Computed values

We ran DFT-r2SCAN on Ta2WMo2Si3 in C2/c, no. 15 and found that its lattice parameter a is 10.99 Å, its lattice parameter b is 9.680 Å and its c lattice constant is 5.024 Å.
When neutral Ir on the Ca site (Ir_Ca) in Ca2IrO4 in Cmmm, no. 65 (28 atoms per supercell, pure elements as reference) is calculated with DFT-r2SCAN, the defect formation energy is 6.29 eV.
When SrIrRhO6 in P312 is calculated with DFT-r2SCAN (remark: doubtful), the Ir–neighbour distance averaged over the 6 closest atoms is 1.939 Å.
When a Ca3ZnAl3Sn2(10-10) slab in P-62m, no. 189 (12.6 Å thick film) is calculated with r²SCAN+SOC, the workfunction is 3.08 eV.
We ran DFT-r2SCAN on a Co atom occupying a Sn lattice site (Co_Sn) in ζ′-Au5Sn (1-in-4 replacement) and found that its lattice parameter a is 5.062 Å, its c lattice constant is 14.62 Å, its mean dopant-site bond length (CN = 12) is 2.871 Å and its relative change in volume per atom is -1.951 %.
When HfNbZr2Ti4As4 in Amm2 is calculated with DFT-HSE06, the heat of formation is -1.02 eV per atom.
We ran DFT-r2SCAN on Sn substituting for Al (6-fold site) in La3NiAl5 in P-62m (10% Sn) and found that its DOS within ~0.4 eV of E_F is 0.574 states/eV per atom.
When a UCoP2(1 0 0) slab in P4/nmm, no. 129 (3.6 Å thick film) is calculated with DFT-r2SCAN, the total magnetic moment per atom is 0.64 μB per atom.
We ran DFT-r2SCAN on a Se atom occupying a S lattice site (Se_S) (next to 4 Ba and 2 La) in Ba5La3S8 in R-3m, no. 166 (1-in-16 replacement) and found that its ΔE_sub is 0.29 eV.
We ran SevenNet-0 (machine-learned potential) on Cr substituting for W in 2H-WSe2 in P63/mmc (1 in 8) (remark: doubtful: it includes the strain energy of another functional's geometry) and found that its ΔE_sub is 0.71 eV.
We ran MACE-MPA-0 (machine-learned potential) on Pd3PtNi6 in Pm and found that its volume is 12.9 Å3/atom.
When a Co atom occupying a Ni lattice site (Co_Ni) (next to 3 Cu and 9 Ni) in NiCu in R-3m, no. 166 (dopant: Co, 6.25%) is calculated with DFT-r2SCAN, the DOS within ~0.4 eV of E_F is 0.756 states/eV per atom, the electron spin polarization in an energy window around E_F is -51.76 % and the largest local spin magnetic moment μ_spin is 1.968 μB.
When a N atom occupying an O lattice site (N_O) (5-fold site) in Sr2NiPoO6 in C2/m, no. 12 (1-in-18 replacement) is calculated with DFT-r2SCAN, the cell spin magnetic moment is 1 μB and the largest local spin magnetic moment μ_spin is 0.544 μB.
We ran HISS on a Se atom occupying a Te lattice site (Se_Te) (site 1 of 2) in SrCa5Te6 in C2/m, no. 12 (1-in-18 replacement) and found that its calculated maximum gap around the Fermi energy is 2.700 eV and its calculated E_LUMO − E_HOMO is 2.700 eV.
When a neutral Fr vacancy (V_Fr) in Fr2PdBr6 in Fm-3m, no. 225 (36 atoms per supercell, pure elements as reference) is calculated with r²SCAN+D3(BJ)-ATM (remark: doubtful), the defect formation energy is 5.65 eV.
We ran DFT-r2SCAN on neutral Ta on the Hf site (Ta_Hf) in ordered HfTa0.5Nb1.5C3 in P-3m1, no. 164 (36-atom supercell) and found that its DOS within ~0.4 eV of E_F is 0.303 states/eV per atom.
When the (100) surface of Cs2MgCl4 in I4/mmm (10.1 Å film) is calculated with DFT (LDA), the conduction band minimum below the vacuum level is 1.16 eV.
When a neutral Co vacancy (V_Co) in CoIn6 in P4/mmm, no. 123 (28-site supercell, μ_In at the In-rich limit) is calculated with DFT-PBEsol, the defect formation energy is 0.28 eV.
We ran DFT-PBEsol on a neutral Cd vacancy (V_Cd) (site 1 of 2) in MgCd2Te3 in P21, no. 4 (24-atom supercell) (remark: doubtful: the moment doesn't fit the electron count, so bands are partly filled on this k-mesh) and found that its calculated maximum gap around the Fermi energy is 1.216 eV and its calculated E_LUMO − E_HOMO is 0.000 eV.
We ran DFT-r2SCAN on a Pd atom occupying a Co lattice site (Pd_Co) in CoNiCu2 in P3m1, no. 156 (dopant: Pd, 25%) and found that its DOS within ~0.4 eV of E_F is 0.719 states/eV per atom, its electron spin polarization in an energy window around E_F is -51.81 %, its cell spin magnetic moment is 8.035 μB and its largest local spin magnetic moment μ_spin is 2.014 μB.
When neutral Ti on the Ge site (Ti_Ge) (site 2 of 2) in ordered Hf0.5Ti0.5GeO4 in Cm, no. 8 (36-atom supercell) is calculated with DFT-HSE06, the average displacement of first-nearest-neighbor atoms away from the defect site is 0.045 Å and the maximum displacement of a host atom from its unrelaxed position is 0.119 Å.
When the (100) surface of Ti5ZnGa2 in I4/mmm (6.0 Å film) is calculated with DFT-HSE06, the calculated band gap E_g is 0.00 eV.
When a Ce2Pd2In(1 0 0) slab in P4/mbm, no. 127 (7.7 Å thick film) is calculated with DFT-PBEsol, the surface formation energy is 1.44 J m⁻².
We ran v2-sregTM on a Ti3Zn2Ga(1 0 1) slab in P4/mmm, no. 123 (8.1 Å thick film) and found that its DOS within ~0.2 eV of E_F is 1.347 states/eV per atom.
When a neutral O vacancy (V_O) (site 1 of 2) in AgBO2 in C2/m, no. 12 (32-atom supercell) is calculated with ωB97X, the calculated maximum gap around the Fermi energy is 6.999 eV and the calculated E_LUMO − E_HOMO is 6.999 eV.
When MgCo2B2 in I4/mmm, no. 139 is calculated with DFT-r2SCAN, the heat of formation is -0.25 eV per atom.
When a neutral native In interstitial (In_i) in La9In3C2 in P-3m1, no. 164 (28-atom supercell) is calculated with vdW-DF-cx, the DOS within ~0.4 eV of E_F is 0.840 states/eV per atom.
When a two-dimensional structure of PdZrMoSe6 in Cm, no. 8 (1L) is calculated with DFT-r2SCAN (remark: doubtful: it includes the strain energy of another functional's geometry), the heat of formation is -0.73 eV per atom.
We ran vdW-DF-C09 on SnPbGe5Se5Te2 in Imm2, no. 44 (remark: doubtful: it includes the strain energy of another functional's geometry) and found that its heat of formation is -0.28 eV per atom.
We ran r²SCAN+SOC on an Au4Si(1 0 0) slab in C2221, no. 20 (11.7 Å thick film) (remark: doubtful: it includes the strain energy of another functional's geometry) and found that its surface formation energy is 1.11 J m⁻².
When HgSb2SeSCl2 in Cm, no. 8 is calculated with DFT-PBEsol, the Hill shear modulus is 8.46 GPa, the Young's modulus (Voigt–Reuss–Hill average) is 22.10 GPa, the highest Γ-point phonon frequency of the simulation cell is 286.4 cm^-1, the isotropic Poisson ratio (VRH) is 0.306, the longitudinal wave speed c_L in a polycrystal is 2.339 km/s and the transverse sound velocity v_t of the polycrystalline aggregate is 1.237 km/s.
When NiPt3Cu12 in Im-3m, no. 229 is calculated with PET-OMat-S (machine-learned potential), the volume is 12.5 Å3/atom.